| formula | symmetry | case | functional | electronic DOS in a window of about ±0.2 eV centered on the Fermi energy [states/eV per atom] |
|---|---|---|---|---|
| MgY2Sc | P4mm | (110) surface, 14.9 Å film | r2SCAN+D3(BJ)-ATM | 1.515 |